Calculated properties

With DFT (r2SCAN), we obtain for Ba₃Pd₂Ag₇ (#166) an average volume per atom of 23.3 Å^3/atom. With TM, we obtain for CaAgCu₂Ni₂ (#44) an average volume per atom of 14.1 Å^3/atom. With PET-OMat-S (machine-learned potential), we obtain for a neutral Al vacancy (site 2 of 2) in GaAlSb2 (R3m) (32-atom cell, from the pure elements) an energy of formation of 2.17 eV. With hybrid DFT (HSE06), we obtain for Sr₂Zn₂P₃ (#2) a computed widest band gap in the vicinity of the Fermi level of 0.862 eV and a computed HOMO-LUMO gap of 0.862 eV. With HSE12s, we obtain for the Ti_Ca defect in SrCaCuGe₂Si (#69) (sublattice concentration 1/4) a density of states within about 0.4 eV of the Fermi energy of 0.156 states/eV per atom, a spin polarisation in the vicinity of the Fermi level of -3.28 %, a net spin magnetisation per cell of 1.92 Bohr magnetons and a largest atomic spin magnetic moment of 1.801 Bohr magnetons. Calculations on ordered In₀.₇₅Ga₀.₂₅P₀.₂₅As₀.₇₅ (112̄0) (#156) (4.2 Å thick film) with r2SCAN+D4 yield a γ_surf of 0.56 J/m². With DFT (PBEsol), we obtain for the Ru_Al defect in delafossite CuAlO₂ (#166) (sublattice concentration 1/7) an energy of substitution of 6.37 eV. Calculations on LaO (#217) with DFT (r2SCAN) yield an a-axis lattice constant of 7.475 Å, a density of 4.926 g/cm3, a nearest-neighbor distance averaged over all atoms of 2.353 Å and a shortest interatomic distance of 2.353 Å.